Simulation summary

gaseous Sc(MeCp), name: (methylcyclopentadienyl)scandium
functional: r²SCAN-D4//ωB97X-D3(BJ)
remark: not checked against measurements
vertical ionization energy: 5.44 eV
adiabatic ionization energy: 5.41 eV
vertical electron affinity: 0.48 eV
adiabatic electron affinity: 0.53 eV
anion vertical detachment energy: 0.55 eV

gaseous SiCl3(OSiH3), name: trichloro(siloxy)silane
functional: B2GP-PLYP-D3(BJ)//ωB97X-D3(BJ)
remark: not checked against measurements
vertical ionization energy: 11.58 eV
adiabatic ionization energy: 10.63 eV
adiabatic electron affinity: 0.42 eV
anion vertical detachment energy: 2.76 eV

gaseous TiMe, name: methyltitanium
functional: CCSD(T)//ωB97X-D3(BJ)
remark: not checked against measurements
vertical ionization energy: 6.40 eV
adiabatic ionization energy: 6.38 eV
vertical electron affinity: 0.86 eV
adiabatic electron affinity: 0.90 eV
anion vertical detachment energy: 0.90 eV

gaseous tBuF, name: tert-butyl fluoride
functional: CCSD(T)//ωB97X-D3(BJ)
vertical ionization energy: 11.76 eV
adiabatic ionization energy: 10.58 eV

gaseous Ru(chd), name: (1,3-cyclohexadiene)ruthenium
functional: PBE0-D3(BJ)//ωB97X-D3(BJ)
remark: not checked against measurements
vertical ionization energy: 6.15 eV
adiabatic ionization energy: 6.04 eV
vertical electron affinity: 0.37 eV
adiabatic electron affinity: 0.41 eV
anion vertical detachment energy: 0.38 eV

gaseous LaBr2(NH2), name: amidodibromolanthanum
functional: CCSD(T)//ωB97X-D3(BJ)
remark: not checked against measurements
vertical ionization energy: 9.66 eV
adiabatic ionization energy: 8.73 eV
vertical electron affinity: 1.03 eV
adiabatic electron affinity: 1.14 eV
anion vertical detachment energy: 1.22 eV

gaseous Y(vinyl)Cl2, name: dichloro(vinyl)yttrium
functional: PBE0-D3(BJ)//ωB97X-D3(BJ)
remark: not checked against measurements
vertical ionization energy: 9.73 eV
adiabatic ionization energy (the cation is rearranged): 8.57 eV
vertical electron affinity: 0.88 eV
adiabatic electron affinity: 1.12 eV
anion vertical detachment energy: 1.34 eV

gaseous MnBr(CO)4, name: bromotetracarbonylmanganese
functional: B2GP-PLYP-D3(BJ)//ωB97X-D3(BJ)
remark: not checked against measurements; the double hybrid and the other functionals disagree
vertical ionization energy: 9.60 eV

gaseous SiH3(nPr), name: propylsilane
functional: CCSD(T)//ωB97X-D3(BJ)
remark: not checked against measurements
vertical ionization energy: 10.79 eV
adiabatic ionization energy: 9.75 eV

gaseous SiCl(NMe2)2, name: chlorobis(dimethylamido)silicon
functional: ωB97M-V//ωB97X-D3(BJ)
remark: not checked against measurements
vertical ionization energy: 7.11 eV
adiabatic ionization energy: 5.67 eV
vertical electron affinity: 0.74 eV
adiabatic electron affinity: 1.74 eV
anion vertical detachment energy: 2.42 eV

gaseous SiH3(SH), name: (sulfanyl)silane
functional: CCSD(T)//ωB97X-D3(BJ)
remark: not checked against measurements
vertical ionization energy: 10.01 eV
adiabatic ionization energy: 9.71 eV

gaseous AlMe2F, name: fluorodimethylaluminium
functional: PBE0-D3(BJ)//ωB97X-D3(BJ)
vertical ionization energy: 10.05 eV
adiabatic ionization energy: 9.47 eV

gaseous c-C4F8, name: octafluorocyclobutane
functional: PBE0-D3(BJ)//ωB97X-D3(BJ)
vertical ionization energy: 11.74 eV
adiabatic ionization energy: 11.07 eV

gaseous AlMe(nPr), name: methyl(propyl)aluminium
functional: r²SCAN-D4//ωB97X-D3(BJ)
remark: not checked against measurements
vertical ionization energy: 6.86 eV
vertical electron affinity: 0.41 eV
adiabatic electron affinity: 0.82 eV
anion vertical detachment energy: 1.03 eV

gaseous RhOCl, name: chlorooxorhodium
functional: B2GP-PLYP-D3(BJ)//ωB97X-D3(BJ)
remark: not checked against measurements
vertical ionization energy: 10.42 eV
adiabatic electron affinity: 2.86 eV
anion vertical detachment energy: 3.22 eV

gaseous AlH2(SiMe3), name: dihydrido(trimethylsilyl)aluminium
functional: PBE0-D3(BJ)//ωB97X-D3(BJ)
remark: not checked against measurements
vertical ionization energy: 8.60 eV
adiabatic ionization energy: 7.76 eV
vertical electron affinity: 0.50 eV
adiabatic electron affinity: 0.73 eV
anion vertical detachment energy: 1.27 eV

gaseous Si(NC4H8), name: (pyrrolidino)silicon
functional: PBE0-D3(BJ)//ωB97X-D3(BJ)
remark: not checked against measurements
vertical ionization energy: 6.46 eV
adiabatic ionization energy: 6.37 eV

gaseous RhCp(C2H4)(CO), name: carbonyl(cyclopentadienyl)(ethylene)rhodium
functional: ωB97M-V//ωB97X-D3(BJ)
remark: not checked against measurements
vertical ionization energy: 7.51 eV
adiabatic ionization energy: 7.03 eV
adiabatic electron affinity: 0.14 eV
anion vertical detachment energy: 0.85 eV

gaseous ZrCpF, name: (cyclopentadienyl)fluorozirconium
functional: CCSD(T)//ωB97X-D3(BJ)
remark: not checked against measurements
vertical ionization energy: 6.21 eV
adiabatic ionization energy: 6.15 eV
vertical electron affinity: 0.52 eV

gaseous SiCl2(OtBu), name: (tert-butoxo)dichlorosilicon
functional: PBE0-D3(BJ)//ωB97X-D3(BJ)
remark: not checked against measurements
vertical ionization energy: 8.34 eV
adiabatic ionization energy: 7.02 eV
vertical electron affinity: 1.20 eV
adiabatic electron affinity: 2.30 eV
anion vertical detachment energy: 3.26 eV

gaseous PH2Br, name: bromophosphine
functional: PBE0-D3(BJ)//ωB97X-D3(BJ)
vertical ionization energy: 9.82 eV

gaseous SnCl, name: tin monochloride
functional: PBE0-D3(BJ)//ωB97X-D3(BJ)
remark: not checked against measurements
vertical ionization energy: 7.26 eV
adiabatic ionization energy: 7.19 eV
vertical electron affinity: 1.25 eV
adiabatic electron affinity: 1.38 eV
anion vertical detachment energy: 1.47 eV

gaseous HfCl2(NH2)2, name: diamidodichlorohafnium
functional: ωB97M-V//ωB97X-D3(BJ)
remark: not checked against measurements
vertical ionization energy: 9.94 eV
adiabatic ionization energy: 9.23 eV
adiabatic electron affinity: 0.20 eV
anion vertical detachment energy: 1.72 eV

gaseous isoprene, name: 2-methyl-1,3-butadiene
functional: B2GP-PLYP-D3(BJ)//ωB97X-D3(BJ)
vertical ionization energy: 8.82 eV
adiabatic ionization energy: 8.61 eV

gaseous ZnMe(O2CH), name: (formato)(methyl)zinc
functional: B2GP-PLYP-D3(BJ)//ωB97X-D3(BJ)
remark: not checked against measurements
vertical ionization energy: 10.48 eV
adiabatic ionization energy: 9.79 eV
adiabatic electron affinity: 0.07 eV
anion vertical detachment energy: 1.15 eV

gaseous CoCp(CNMe), name: (cyclopentadienyl)(methyl isocyanide)cobalt
functional: r²SCAN-D4//ωB97X-D3(BJ)
vertical ionization energy: 6.39 eV

gaseous GaI, name: gallium monoiodide
functional: r²SCAN-D4//ωB97X-D3(BJ)
remark: this method's mean absolute error is over its lab check's limit
vertical ionization energy: 9.03 eV

gaseous Rh(SiH3), name: (silyl)rhodium
functional: PBE0-D3(BJ)//ωB97X-D3(BJ)
remark: not checked against measurements
vertical ionization energy: 8.36 eV
adiabatic ionization energy (the cation is rearranged): 7.37 eV
vertical electron affinity: 1.23 eV
adiabatic electron affinity: 1.35 eV
anion vertical detachment energy: 1.45 eV

gaseous TaEtCl, name: chloro(ethyl)tantalum
functional: B2GP-PLYP-D3(BJ)//ωB97X-D3(BJ)
remark: not checked against measurements; a ground state's spin is unsure
vertical ionization energy: 7.21 eV
adiabatic ionization energy (the cation is rearranged): 6.93 eV
vertical electron affinity: 0.74 eV
adiabatic electron affinity: 0.75 eV
anion vertical detachment energy: 1.25 eV

gaseous ReMe3, name: trimethylrhenium
functional: ωB97M-V//ωB97X-D3(BJ)
vertical ionization energy: 6.59 eV

gaseous Mg(OH)(OtBu), name: (tert-butoxo)(hydroxo)magnesium
functional: B2GP-PLYP-D3(BJ)//ωB97X-D3(BJ)
remark: not checked against measurements
vertical ionization energy: 9.40 eV
adiabatic ionization energy: 8.85 eV
adiabatic electron affinity: 0.38 eV
anion vertical detachment energy: 1.18 eV

gaseous Se(OMe), name: methoxoselenium
functional: CCSD(T)//ωB97X-D3(BJ)
remark: not checked against measurements
vertical ionization energy: 8.89 eV
adiabatic ionization energy: 8.74 eV
vertical electron affinity: 1.63 eV
adiabatic electron affinity: 1.85 eV
anion vertical detachment energy: 1.96 eV